Calculated properties

| formula | system | functional | remark | core-level Si 2p3/2 binding-energy shift (relative to Si bonded to C and 3 Cl in gaseous Si(nPr)Cl3) [eV] |
|---|---|---|---|---|
| amorphous SiO2 with a surface OH density of 4.1 nm⁻² | Si atom (in Cl3Si; bonded to 3 Cl, and to O of the surface) of the adsorbed product of the step O-H* + Si(nPr)Cl3 → O-SiCl3* + C3H8, surface coverage 0.69 nm⁻² | PBEsol ΔSCF on r2SCAN+rVV10 geometries | not checked against measurements; one small patch, and a learned potential made the glass; the surface is metastable, as it has a lower form; the product may have lower forms | 0.57 |